Computed values

compound & system & method & remark & result \\
\hline
hydroxylated hexagonal La2O3(0001), with 10.0 OH per nm² & reaction O-H* + MoCl5 → O-MoCl4* + HCl at a full inhibitor layer of aniline (bound by aniline + OH* → C6H6N* + H2O; 3.3 per nm²), 1.20 nm² cell, gas at 10 Pa & transition-state theory on rev-vdW-DF2//r2SCAN+rVV10 & not checked against measurements; a surface atom is drawn up, over an unknown barrier; from a constrained structure, not a true saddle; the adsorbed precursor is ionized, so this holds only at about one per cell; the reference layer relaxed to a lower form; the slab has a lower form; the surface has many forms, and lower ones may exist; the true top may be higher; with estimated vibrations & log10 of the rate constant from the adsorbed state in s⁻¹ at 400 °C 2.5 \\
clean TiN (100) facet & reaction [C7H6O]* + Ru(tmm)(CO)3 → [C7H6O]Ru(tmm)(CO)2* + CO (Ru(tmm)(CO)3 = tricarbonyl(trimethylenemethane)ruthenium) at a full inhibitor layer of benzaldehyde (bound by benzaldehyde → benzaldehyde*; 2.2 per nm²), 1.78 nm² surface unit cell, gas-phase pressure of 10 Pa & transition-state theory on optB88-vdW//r2SCAN+rVV10 & not checked against measurements; a higher saddle may lie on the way; an unconfirmed saddle; other bonds change too; with estimated vibrations & activation energy for reaction out of the adsorbed state from the Arrhenius equation at 250 °C 1.57 eV; log10 of the rate constant from the adsorbed state in s⁻¹ at 250 °C -2.0; log10 γ (γ = reaction probability per collision) at 250 °C -15.9 \\
bare Cu(111) & reaction SiH2(NEt2)2 → C8H21N2Si* + H* (by C-H scission; SiH2(NEt2)2 = bis(diethylamino)silane) at a full inhibitor layer of aniline (bound by aniline → C6H6N* + ½ H2; 5.4 per nm²), less one molecule per cell,, 1.48 nm² cell & r2SCAN+rVV10 & - & Bader partial charge on the reacting Cu atom in the transition-state structure 0.19 e; Bader partial charge on the reacting C atom in the transition-state structure -0.18 e; Bader partial charge on the reacting H atom in the transition-state structure -0.13 e \\
W(110) (clean surface) & MoO2Br2 adsorbed on a full inhibitor layer of aniline (bound by aniline → C6H6N* + ½ H2; 2.7 per nm²), less one molecule per cell,, A = 1.48 nm² per cell & r2SCAN+rVV10 & - & minimum Mo(molecule)–W(surface) distance 2.54 Å; minimum O(molecule)–W(surface) distance 2.04 Å; height of the precursor's Mo relative to the undisturbed layer's topmost non-H atom -0.3 Å; total Bader charge of the adsorbed molecule -2.12 e \\
amorphous HfO$_2$ with 6.7×10¹⁴ OH/cm² & reaction [C2H2N3]* + HfCl4 → Cl* + [C2H2N3]HfCl3* at a full inhibitor layer of 1,2,4-triazole (bound by triazole + OH* → C2H2N3* + H2O; 4.2 per nm²), A = 1.19 nm² per cell & rev-vdW-DF2//r2SCAN+rVV10 & not checked against measurements; one patch of a glass that a learned potential made & reaction energy to the adsorbed products, relative to the separated reactants -1.27 eV \\
GaN(0001) fully covered by OH and H$_2$O in a 3:1 ratio, one per top Ga site & Mo(CO)6 adsorbed, A = 1.05 nm² per cell & r2SCAN+rVV10 & the polar slab has an unscreened field; the slab has a lower form & minimum O(molecule)–H(surface) distance 2.23 Å; total Bader charge of the adsorbed molecule -0.01 e \\
amorphous SiO$_2$ with 4.1×10¹⁴ OH/cm² & reaction O-[C3H9Si]* + Co(iPr-amd)2 → O-Co(iPr-amd)* + [C3H9Si]iPr-amd (Co(iPr-amd)2 = bis(N,N'-diisopropylacetamidinato)cobalt) at a full inhibitor layer of (dimethylamino)trimethylsilane (bound by SiMe3(NMe2) + H* → SiC3H9* + C2H7N; 2.8 per nm²), A = 1.45 nm² per cell & r2SCAN+rVV10 & not checked against measurements; its electronic state is in doubt; one patch of a glass that a learned potential made; the slab has a lower form & ΔE, separated reactants → separated products 1.49 eV \\
Co(0001) (clean surface) & reaction C6H9* + H2 → hexyne + H* at a full inhibitor layer of 3-hexyne (bound by hexyne → C6H9* + ½ H2; 3.4 per nm²), A = 1.47 nm² per cell & RPBE//r2SCAN+rVV10 & r2SCAN+rVV10 missed its lab check on layers' densities and losses; a higher saddle may lie on the way; a lower path may exist & TS energy relative to separated reactants 0.12 eV; largest barrier from a minimum on the path itself 0.25 eV \\
amorphous Si3N4 with 4.3 NH2 and 4.3 NH per nm² & reaction [C8H17O3P]H* + HfCp(NMe2)3 → [C8H17O3P]Hf(C5H5)(NMe2)2* + HNMe2 (HfCp(NMe2)3 = (cyclopentadienyl)tris(dimethylamido)hafnium) at a full inhibitor layer of octylphosphonic acid (bound by OctPO3H2 + NH2* → PC8H18O3* + NH3; 4.3 per nm²), less one molecule per cell,, 1.16 nm² cell, gas at 10 Pa & transition-state theory on r2SCAN+rVV10 & not checked against measurements; its edge-sharing tetrahedra may be unusually reactive; one patch of a glass that a learned potential made; the reference layer relaxed to a lower form; the slab has a lower form; with estimated vibrations & log10 of the net rate per site in s⁻¹ at 150 °C, ignoring competing reactions -17.4; log10 of the net rate per site in s⁻¹ at 250 °C, ignoring competing reactions -15.3; log10 of the net rate per site in s⁻¹ at 350 °C, ignoring competing reactions -13.8 \\
amorphous Al$_2$O$_3$ (7.2 OH per nm²) after chemisorption of CoCp2 as O-Co(C$_5$H$_5$)* at O-H* sites with release of CpH & reaction Co(C5H5)* + H2 → CoH(C5H5)* + H* (with that H on an atom that held the fragment), 1.11 nm² surface unit cell, gas-phase pressure of 10 Pa & transition-state theory on r2SCAN+rVV10 & not checked against measurements; includes a rearrangement of the surface; its electronic state is in doubt; one patch of a glass that a learned potential made; the precursor's own reaction is doubtful; the product can fall back, so it assumes a further step that takes 1 s; the product is barely a minimum; the reference surface isn't in its lowest form; the slab has a lower form; with estimated vibrations & log10 of the net rate per site in s⁻¹ at 150 °C, ignoring competing reactions -14.9; log10 of the net rate per site in s⁻¹ at 250 °C, ignoring competing reactions -14.4; log10 of the net rate per site in s⁻¹ at 350 °C, ignoring competing reactions -14.1; log10 of the net rate per site in s⁻¹ at 450 °C, ignoring competing reactions -13.8 \\
Pt(111) (clean surface) & reaction MoO2Cl2 → MoO2Cl* + Cl* at a full inhibitor layer of acetic acid (bound by AcOH → C2H3O2* + ½ H2; 7.2 per nm²), less one molecule per cell,, A = 1.67 nm² per cell & optB88-vdW//r2SCAN+rVV10 & not checked against measurements; an inhibitor lifts off the surface, over an unknown barrier; includes a rearrangement of the surface; the inhibitors move aside, over an unknown barrier; the top may be a constrained point on the way into the layer & TS energy relative to separated reactants -0.56 eV; shift of the transition-state energy by the inhibitor, inhibited less uninhibited surface, each at its best site 0.55 eV \\
distorted cubic TaN(100), bare & reaction Ta(NMe2)5 → Ta(NMe2)4* + NMe2* (Ta(NMe2)5 = pentakis(dimethylamido)tantalum) at a full inhibitor layer of bis(dimethylamino)dimethylsilane (bound by SiMe2(NMe2)2 → SiC4H12N* + C2H6N*; 1.3 per nm²), A = 1.54 nm² per cell & r2SCAN+rVV10 & not checked against measurements; from a constrained structure, not a true saddle; its electronic state is in doubt; the ideal slab's distortion is peculiar to this cell & TS energy relative to separated reactants 0.50 eV; ΔE‡ (from the adsorbed state) 1.40 eV; shift of the transition-state energy by the inhibitor, inhibited less uninhibited surface, each at its best site 3.23 eV \\
bare Ru(0001) & reaction [C4H9S]* + AlH3(NMe3) → H* + [C4H9S]AlH2(NMe3)* (AlH3(NMe3) = trihydrido(trimethylamine)aluminium) at a full inhibitor layer of butanethiol (bound by BuSH → C4H9S* + ½ H2; 5.7 per nm²), less one molecule per cell,, 1.57 nm² cell & r2SCAN+rVV10 & not checked against measurements; other bonds change too & reaction energy to the adsorbed products, relative to the separated reactants -2.67 eV; ΔE, separated reactants → separated products 0.75 eV \\
amorphous TiO2 with 4.1 OH per nm², carrying the product of O-H* + Ru(chd)(CO)3 → O-Ru(CO)3(chd·H)* & reaction Ru(CO)3(chd·H)* + H2 → Ru(CO)2(chd·H)(H2)* + CO, 1.46 nm² surface unit cell, gas-phase pressure of 10 Pa & transition-state theory on ωB97M-V//r2SCAN+rVV10 & not checked against measurements; a lower path may exist; one patch of a glass that a learned potential made; the ligand could probably leave far faster unaided; with estimated vibrations & log10 of the net rate per site in s⁻¹ at 150 °C, ignoring competing reactions -13.3; log10 of the net rate per site in s⁻¹ at 250 °C, ignoring competing reactions -10.1; log10 of the net rate per site in s⁻¹ at 350 °C, ignoring competing reactions -7.9; log10 of the net rate per site in s⁻¹ at 450 °C, ignoring competing reactions -6.4 \\
bare C54-TiSi2(001) & H2 adsorbed on a full inhibitor layer of 3-hexyne (bound by hexyne → C6H9* + H*; 2.6 per nm²), 1.57 nm² cell & r2SCAN+rVV10 & this method missed its lab check on layers' densities and losses; the slab has a lower form & adsorption energy for molecular (undissociated) adsorption, negative if favourable -0.12 eV \\
clean Cu(111) vs. methylated amorphous SiO$_2$ as a proxy for SiOCH, with Si-CH$_3$ and OH densities of 2.8 and 1.4 nm⁻² & initial uptake of bis(2,4-dimethylpentadienyl)ruthenium with no inhibitor, P$_{prec}$ = 10 Pa & transition-state theory on r2SCAN+rVV10 (no better than guessing on published processes) & this method missed its lab check on sticking probabilities; first steps on ideal surfaces, not a film's selectivity; one patch of a glass that a learned potential made; the slab may have a lower form; this approach missed its lab check on selectivity; uptake on Cu(111) may be too high; uptake on SiOCH may be too low & orders of magnitude by which uptake on Cu(111) is faster than on SiOCH at 250 °C 5.7; orders of magnitude by which uptake on Cu(111) is faster than on SiOCH at 350 °C 4.8 \\